Calculated properties

Si–N bond cleavage in the silicon nitride cluster model Si(NHSiH3)2F-NHSiH3 by HF with acetic acid in aqueous solution, 3 further explicit waters, etchant at 1 mol/L, its parts already together, associative path by ωB97M-V/SMD//B3LYP-D4 (remark: this method missed its lab check; in ωB97M-V/SMD it lies below a neighboring minimum, so is no barrier from that side) => G(TS2) − G(separated reactants) for H transfer at 25 °C 17.7 kJ mol⁻¹
Rh(211) surface reaction step RhCl(PF3)2(s) + Al(CH3)2(s) → Al(CH3)2Cl(s) + Rh(PF3)2(s), with (s) denoting an adsorbed surface species by harmonic transition-state theory on rev-vdW-DF2 (remark: this method missed its lab check on barriers; a bond is so stretched that an adsorbate may be little more than its pieces; the barrier may be far too high, as the path may not begin at the reactant's lowest pose; only an estimate, as no saddle converged) => log₁₀(k_1/s⁻¹), forward step, per site with θ = 1 for each adsorbed reactant, T = 200 °C 3.4, log₁₀(k_1/s⁻¹), forward step, per site with θ = 1 for each adsorbed reactant, T = 300 °C 5.0, log₁₀(k_1/s⁻¹), forward step, per site with θ = 1 for each adsorbed reactant, T = 400 °C 6.2
near-interfacial dangling bond on a C atom that replaces a top-layer Si and bonds to three other C atoms in SiO2-covered polar-face 4H-SiC (model 4), 0.9 Å into the 4H-SiC from interface 1, the Si face, (0001), of 4H-SiC against SiO2, total charge 0, reaction: C-H + HF → C-F + H2 by r2SCAN+rVV10 (remark: one path at one site in one model; an end point may not be fully relaxed; not checked against measurements) => ΔE_rxn 0.96 eV
aqueous equilibrium [SiF(OH)4]⁻ ⇌ [SiO2F(OH)]²⁻ + H2O + H⁺ by r2SCAN-D4/SMD//B3LYP-D4 with 12 explicit outer waters (remark: the same calculation in ωB97M-V/SMD missed its lab check; the method's mean absolute error on like measurements is 2.6 log units) => acid ionization constant (pK_a) at 25 °C 7.3
monoclinic HfO2 (P21/c), C on Hf's site, charge -4, C relaxed off the site, like an interstitial beside a vacancy by r2SCAN => C displacement from the ideal lattice site 2.28 Å
the reaction H2* → 2 H* on Mo(110) precovered with 10.7 F per nm², 1.12 nm² cell by RPBE//rev-vdW-DF2 (remark: the layer has a lower arrangement that the search missed) => reverse activation barrier from the separately adsorbed products 1.26 eV, apparent activation barrier, referenced to the gas-phase reactant 0.24 eV, E_TS(covered) − E_TS(clean), both relative to the gas phase 0.37 eV
Al on Hf's site in a stack of monoclinic HfO2(010) between Mo(110) electrodes with 5.6 more O per nm², 10.6 Å from the electrode's outer plane at interface 2, in the monoclinic HfO2, at a site bonded to 7 O, 9.4×10¹³ per cm² by r2SCAN (remark: one site in one model) => q at E_F of the electrode -1 e, Bader electrons gained by the electrode from the defect -0.36, Bader charge on Al 2.60 e, d(Al–O), shortest bond of the Al atom 1.85 Å
zinc-blende SiC, Ga-on-Si substitution (Ga_Si), charge -1, no free-carrier scattering, 1e20 defects/cm³ by HSE06 (partly with r2SCAN force constants) + T-matrix and Boltzmann transport (remark: the same calculation in r2SCAN missed its lab check on dopants that give free carriers; the defect's scattering is probably a little low; may not be converged in the phonon mesh) => phonon thermal conductivity k_ph at room temperature for a Casimir length of 20 nm 31.6 W/m-K, phonon thermal conductivity k_ph at room temperature for a Casimir length of 100 nm 71.5 W/m-K, phonon thermal conductivity k_ph at room temperature for a Casimir length of 1000 nm 125 W/m-K